Calculated properties

compound, space group, case, functional, remark, result
SrY2S4, Pnma, at 300 K, r²SCAN, -, phonon thermal conductivity 2.5 W m-1 K-1; κL (isotopically pure) 2.5 W m-1 K-1; polycrystalline lattice thermal conductivity (100 nm grain size) 1.8 W m-1 K-1; lattice thermal diffusivity (D_lat) 1.6 mm²/s; constant-volume heat capacity 1.56 MJ/(m³ K); heat-capacity-weighted phonon–phonon linewidth in per cent of frequency 1.9
AuPO4, C2/c, at 600 K, r²SCAN, -, κph ∥ a 6.9 W m-1 K-1; lattice thermal conductivity along [010] 2.4 W m-1 K-1; lattice thermal conductivity along [001] 5.8 W m-1 K-1
Mn2Se3S, Pm, at 600 K, r²SCAN+rVV10, "metallic, and in good metals electrons carry most of the heat; the lattice part leaves out scattering by electrons, so may be too high", phonon thermal conductivity 7.3 W m-1 K-1; κL (isotopically pure) 7.4 W m-1 K-1; polycrystalline lattice thermal conductivity (100 nm grain size) 5.5 W m-1 K-1; lattice thermal diffusivity (D_lat) 3.6 mm²/s; constant-volume heat capacity 2.01 MJ/(m³ K); heat-capacity-weighted phonon–phonon linewidth in per cent of frequency 1.3
MnFeTi(PO4)3, R3c, at 600 K, r²SCAN+U, -, phonon thermal conductivity 1.7 W m-1 K-1; κL (isotopically pure) 1.7 W m-1 K-1; polycrystalline lattice thermal conductivity (100 nm grain size) 1.6 W m-1 K-1; lattice thermal diffusivity (D_lat) 0.60 mm²/s; constant-volume heat capacity 2.90 MJ/(m³ K); heat-capacity-weighted phonon–phonon linewidth in per cent of frequency 7.9